Computed values

r2SCAN predicts that the (011) surface of orthorhombic B₂CoMo₂ in Immm, #71 (terminated by MoB over Co) has a tensile surface stress averaged over directions of 1.0 N/m.
r2SCAN gives the (001) surface of Zr3Ge in P42/n (ending in Zr over Zr and ZrGe) a tensile surface stress averaged over directions of 1.6 N/m.
r2SCAN+rVV10 predicts that the (001) surface of Ba2ZnAsN in P21/m (ending in Ba over As) has a tensile surface stress averaged over directions of 0.5 N/m.
r2SCAN predicts that the (100) surface of orthorhombic B₄RhY in Pbam, #55 (terminated by B over B and YRhB) has a tensile surface stress averaged over directions of 2.3 N/m.
r2SCAN+rVV10 predicts that the (001) surface of SrSn2Se3 in Immm (ending in half a plane of SrSe over SnSe) has a tensile surface stress averaged over directions of 0.6 N/m.
r2SCAN gives the (100) surface of La2C2Cl in C2/c (ending in half a plane of Cl over La) a tensile surface stress averaged over directions of 0.1 N/m.
r2SCAN+rVV10 predicts that the (100) surface of tetragonal SbSc₄Te₃ in I4/mmm, #139 (terminated by SbSc4Te3 over SbSc4Te3) has a tensile surface stress averaged over directions of 1.4 N/m.
r2SCAN predicts that the (110) surface of monoclinic Ag₃BiSe₄ in C2/m, #12 (terminated by a half-occupied layer of Ag over 2 Se) has a tensile surface stress averaged over directions of -0.2 N/m.
r2SCAN gives the (100) surface of cubic ordered Sn₀.₁₂₅Ge₀.₈₇₅ in P-43m, #215 (terminated by a half-occupied layer of SnGe over 2 Ge) a tensile surface stress averaged over directions of 1.4 N/m.
r2SCAN gives the (10-11) surface of Hf4NbC5 in R-3m (ending in half a plane of C over Hf, C, Hf, C and Nb) a tensile surface stress averaged over directions of -0.8 N/m.
r2SCAN predicts that the (100) surface of tetragonal C₂LaRh in P4₁, #76 (terminated by La₂C over Rh₂C₃) has a tensile surface stress averaged over directions of 0.6 N/m.
r2SCAN+rVV10 gives the (100) surface of C7H12Li2O11S in P-1 (ending in half a plane of H over half a plane of H4O4, H, HO, 2 C, half a plane of H and O) a tensile surface stress averaged over directions of 0.1 N/m.
r2SCAN gives the (10-10) surface of trigonal BiO₆RuSb in P-31c, #163 (terminated by Sb (out of RuSb) over a half-occupied layer of O, a half-occupied layer of O, Ru (out of RuSb) and Bi₂O₄) a tensile surface stress averaged over directions of 1.0 N/m.
r2SCAN+rVV10 gives the (101) surface of anti-Ruddlesden–Popper Ba4As2O in I4/mmm (ending in half a plane of BaO over Ba) a tensile surface stress averaged over directions of 0.5 N/m.
r2SCAN+rVV10 gives the (131) surface of monoclinic La₅P₆Y in C2/m, #12 (terminated by La5P6Y over La5P6Y) a tensile surface stress averaged over directions of 1.2 N/m.
r2SCAN predicts that the (110) surface of cubic Ir₃Si₇ in Im-3m, #229 (terminated by a half-occupied layer of Si over IrSi) has a tensile surface stress averaged over directions of 2.3 N/m.
r2SCAN predicts that the (110) surface of YCu4In in F-43m (ending in half a plane of Cu over YCu2In) has a tensile surface stress averaged over directions of 1.4 N/m.
r2SCAN gives the (110) surface of B1 CZr (terminated by CZr over CZr) a tensile surface stress averaged over directions of 1.3 N/m.
r2SCAN gives the (001) surface of orthorhombic Mn₂Sc in Cmcm, #63 (terminated by a half-occupied layer of Mn over Sc) a tensile surface stress averaged over directions of 0.6 N/m.
r2SCAN predicts that the (001) surface of orthorhombic S₄SbSc₅ in Immm, #71 (terminated by a half-occupied layer of ScSb over S) has a tensile surface stress averaged over directions of 2.1 N/m.
r2SCAN gives the (010) surface of orthorhombic Al₂PtY in Cmcm, #63 (terminated by Y over 2 Al) a tensile surface stress averaged over directions of 0.7 N/m.
r2SCAN+rVV10 gives the (110) surface of orthorhombic La₄PSe₃ in Cmmm, #65 (terminated by a half-occupied layer of Se over 2 La) a tensile surface stress averaged over directions of 0.4 N/m.
r2SCAN predicts that the (100) surface of Nb3B2 in P4/mbm (ending in Nb over B) has a tensile surface stress averaged over directions of 2.2 N/m.
r2SCAN+rVV10 gives the (010) surface of C11H10Cl2CuIN2S2 in P-1 (ending in H over S, C and CHS) a tensile surface stress averaged over directions of 0.1 N/m.
r2SCAN predicts that the (10-10) surface of YZnAl in P63/mmc (ending in ZnAl over 2 Y) has a tensile surface stress averaged over directions of 2.0 N/m.
r2SCAN gives the (101) surface of tetragonal MnPd₄ in I4/m, #87 (terminated by a half-occupied layer of Mn over Pd) a tensile surface stress averaged over directions of 1.4 N/m.
r2SCAN+rVV10 predicts that the (21-30) surface of hexagonal TeZn in P6₃mc, #186 (terminated by TeZn over TeZn) has a tensile surface stress averaged over directions of 0.2 N/m.
r2SCAN predicts that the (100) surface of tetragonal Cu₂MgY₂ in P4/mbm, #127 (terminated by Y over Cu) has a tensile surface stress averaged over directions of 0.5 N/m.
r2SCAN gives the (112) surface of D022 Al₃Ta (terminated by Al3Ta over Al3Ta) a tensile surface stress averaged over directions of 2.6 N/m.
r2SCAN+rVV10 gives the (10-11) surface of Sr3Te2Se in P-3m1 (ending in half a plane of Se over Sr) a tensile surface stress averaged over directions of -0.1 N/m.
r2SCAN+rVV10 predicts that the (100) surface of orthorhombic BaS₄Sm₂ in Pnma, #62 (terminated by Ba over S) (remark: 4f levels left out) has a tensile surface stress averaged over directions of 0.0 N/m.
r2SCAN gives the (100) surface of orthorhombic Ge₄Sc₅ in Pnma, #62 (terminated by 2 Sc over Ge) a tensile surface stress averaged over directions of -0.1 N/m.